Calculated properties

At the PBEsol on rescaled r2SCAN geometries level, a freestanding 0.62-nm-thick (010)-oriented thin film of TiSi<sub>2</sub> in Fddd (a the smallest lattice constant and c the largest, thickness 9 atomic layers, Si outermost on each face with the cut 0.72 Å above the next Ti layer, ordered one-sided adsorption of 4.9 O atoms per square nanometer on top, conduction parallel to [10-1] at 300 K) (remark: not checked against measurements; very sensitive to the Fermi level) shows a ballistic conductance per width (Fermi level shifted by -0.2 eV) of 1.55 G₀/nm, a ballistic conductance per width (Fermi level shifted by -0.1 eV) of 1.24 G₀/nm, a ballistic conductance per width (Fermi level shifted by +0.1 eV) of 2.65 G₀/nm and a ballistic conductance per width (Fermi level shifted by +0.2 eV) of 2.98 G₀/nm.
At the PBEsol on rescaled r2SCAN geometries level, a freestanding 1.32-nm-thick (101)-oriented thin film of Pt<sub>2</sub>Si in I4/mmm (12 atomic layers thick, terminated on each side by Pt 0.82 Å above the next Si plane before relaxation, current in the [010] direction at 300 K) (remark: not checked against measurements) shows a ballistic conductance per width of 6.91 G₀/nm, a ballistic conductance per cross-sectional area of 0.408 ×10¹⁵ S/m², a ratio to the bulk's ballistic conductance per area of 0.816 and a ratio to the bulk's conductivity (at the same constant relaxation time) of 0.616.
At the RPBE on rescaled r2SCAN geometries level, a freestanding 1.13-nm-thick (100)-oriented thin film of HfN in Fm-3m (5-layer slab at 300 K, current in the [011] direction) (remark: not checked against measurements) shows a ballistic conductance per width (Fermi level shifted by -0.2 eV) of 13.7 G₀/nm, a ballistic conductance per width (Fermi level shifted by -0.1 eV) of 14.0 G₀/nm, a ballistic conductance per width (Fermi level shifted by +0.1 eV) of 14.0 G₀/nm and a ballistic conductance per width (Fermi level shifted by +0.2 eV) of 14.4 G₀/nm.
According to PBEsol on rescaled r2SCAN geometries, a free-standing 1.08 nm thick (0001) film of Os in P63/mmc (5 atomic layers, with 7.7 N atoms/nm² adsorbed in an ordered layer on the top face, 300 K, current along [1-100]) (remark: not checked against measurements) has a ballistic conductance per width (Fermi level shifted by -0.2 eV) of 15.5 G₀/nm, a ballistic conductance per width (Fermi level shifted by -0.1 eV) of 16.4 G₀/nm, a ballistic conductance per width (Fermi level shifted by +0.1 eV) of 17.1 G₀/nm and a ballistic conductance per width (Fermi level shifted by +0.2 eV) of 16.7 G₀/nm.
At the r2SCAN level, a freestanding 0.22-nm-thick (100)-oriented thin film of TaC in Fm-3m (1 atom thick, at 300 K, current in the [001] direction) (remark: not checked against measurements; magnetic here, unlike the bulk, perhaps spuriously) shows a ballistic conductance per width (Fermi level shifted by -0.2 eV) of 1.32 G₀/nm, a ballistic conductance per width (Fermi level shifted by -0.1 eV) of 1.31 G₀/nm, a ballistic conductance per width (Fermi level shifted by +0.1 eV) of 1.00 G₀/nm and a ballistic conductance per width (Fermi level shifted by +0.2 eV) of 0.925 G₀/nm.